DFT results

Formula  Symmetry  System  Functional  Remark  Result
tetragonal LaPdP  I4_1md, no. 109  -  DFT (r2SCAN)  -  softest optical mode frequency at q = 0 (negative if unstable) 69.95 1/cm
tetragonal RbHgF  P4/nmm, no. 129  -  LMBJ  -  CBM effective mass 0.25 mₑ
orthorhombic Ba2Cu2In  Immm, no. 71  -  DFT (LDA)  doubtful: it includes the strain energy of another functional's geometry  ΔEf -0.12 eV/atom
InGa2Al3N6  P3m1  -  DFT-PBEsol  doubtful  lattice thermal conductivity κL along c at 300 K 40.03 W/m·K
monoclinic In3Al2GaP5Bi  Cm, no. 8  -  hybrid DFT (HSE06)  -  reciprocal of the direction-averaged inverse hole effective mass 0.206 mₑ; mixing energy relative to In3Al3P5Bi and In3Ga3P5Bi in the Cm structure 1.091 meV atom⁻¹
SrCaO4  C2  -  DFT-PBEsol  -  theoretical direct band gap 3.370 eV
Fe4Al3  I4/mmm  +4.5% uniaxial strain along [001], other dimensions held  DFT-PBEsol  -  softest optical mode frequency at q = 0 (negative if unstable) 112.5 1/cm
orthorhombic Tl2H2I3Br  Fmm2, no. 42  (001)-plane biaxial strain: -0.5%  hybrid DFT (HSE06)  -  a 8.543 Å; cell parameter along the b axis 11.24 Å; length of lattice vector c 11.33 Å; ρ_calc 5.319 g/cm3; average nearest-neighbor distance 2.253 Å; minimum distance from H to its nearest neighbors 1.522 Å
tetragonal Li2ScBO4  I-4, no. 82  -  SevenNet-0 (machine-learned potential)  without LO-TO splitting  highest-frequency Γ mode without LO–TO splitting 811 1/cm
tetragonal Ti3NbCu2  P4/mmm, no. 123  -  BEEF-vdW  -  volume per atom 15.7 Å³ per atom
tetragonal RhAg2  I4/mmm, no. 139  -  DFT (r2SCAN)  -  net spin moment 0.26 μB/atom
orthorhombic B3PAsSb  Imm2, no. 44  pressure: 3 GPa  PET-MAD-S 1.6 (machine-learned potential)  -  volume per atom 14.0 Å³ per atom